DFT results

crystal  space group  case  theory  formation energy [eV/atom]
Bi12FeRh3  R-3  -  r2SCAN+rVV10  -0.06
MgNi5Sc  R3m  -  r2SCAN  -0.31
GaSiTi2  P21/c  -  r2SCAN  -0.68
SrTiInSi2  Cmc21  -  r2SCAN  -0.38
In2NbO5  Pc  -  r2SCAN  -2.23
HfNiSe4  P2  -  r2SCAN+rVV10  -0.89
CuO5Zr2  C2  -  r2SCAN  -2.92
YAu3O6  R-3m  -  r2SCAN  -1.01
BiIrO3  P3m1  spin-unpolarized  r2SCAN+rVV10  -0.99
K11O16P4Rb3Se3  P1  -  r2SCAN  -2.18
MgPNS2  P21/c  -  r2SCAN+rVV10  -0.83
CuHfNiO4  P2/c  -  r2SCAN+U  -2.20
AlGaPt  P4/nmm  -  r2SCAN  -0.81
CuO12P3Ti2  Cc  -  r2SCAN+U  -2.62
CrTe  P42/mmc  -  r2SCAN  -0.20
Cs2GeTe4Tl  C2  -  r2SCAN  -0.67
CoN5Ti2W  P-1  -  r2SCAN  -0.94
CuN3Zr2  P63/mcm  -  r2SCAN  -1.18
SrCr3Si  R-3m  -  r2SCAN  -0.07
I2OV2  I4/mmm  -  r2SCAN+rVV10  -1.25
Mg5P2Si  C2/c  -  r2SCAN+rVV10  -0.55
AlBaHf  Pmmm  -  r2SCAN  -0.24
BCo7Pt2  Cmcm  -  r2SCAN  -0.05
B2S2Te  P2/m  -  r2SCAN+rVV10  -0.36
AsFe3O6  R3  -  r2SCAN+U  -1.45
CoF7NiSc  Cc  -  r2SCAN+U+rVV10  -3.06
AgS2Sc  C2  -  r2SCAN  -1.43
CdCuFeO5Sn  Pmn21  -  r2SCAN+U  -1.50
ordered In0.5Al0.5Se  I4/mcm  -  r2SCAN+rVV10  -0.78
Ag2Au4Ra  C2/m  -  r2SCAN  -0.35
P2Se6Sr  Cmmm  -  r2SCAN  -0.50
Ba2BiGe2  Pmn21  -  r2SCAN  -0.75